Calculated properties

1. GeSi$_3$C$_4$ (P3m1), under biaxial strain of -0.75% in the (0001) plane: PET-MAD-S 1.6 (machine-learned potential) volume 10.6 Å3/atom